Simulation summary

| crystal | space group | case | functional | result |
|---|---|---|---|---|
| NbAl3 | No. 139 | vacancy-assisted Os migration, substitutional on the Al site, paired with V_Al | DFT (r2SCAN) | Bader charge on Os at the saddle point -2.52 e; m_Os at the TS 0 μB; relaxation volume at the saddle point -5.2 Å^3; closest Os-Al contact in the saddle-point configuration 2.57 Å; closest Os-Nb contact in the saddle-point configuration 2.64 Å |
| TaN | No. 189 | vacancy-assisted Os migration, substitutional on the Ta site, paired with V_Ta | DFT (r2SCAN) | Bader charge on Os at the saddle point -0.01 e; m_Os at the TS 0.03 μB; relaxation volume at the saddle point 4.1 Å^3; closest Os-N contact in the saddle-point configuration 2.00 Å |